{"formula": "cubic Pt2MnGa", "sg": "Fm-3m", "xc": "PBE", "volume [Å³/atom]": 15.1}